Formula; Symmetry; Case; Functional; Result
Hf2SnSiO8; I-4m2; +1% biaxial strain in the (100) plane; PBE; volume per atom 12 Å^3/atom
ordered AlP0.4As0.6; I-4m2, #119; -1% uniaxial strain along [100]; MACE-MPA-0 (machine-learned potential); volume per atom 22 Å^3/atom
Ge3S2Se; P-3m1, #164; -; PBE; volume per atom 21 Å^3/atom
simple cubic elemental antimony; -; at 1 GPa; LAK; avg. Fermi velocity vF 16.20 10⁵ m/s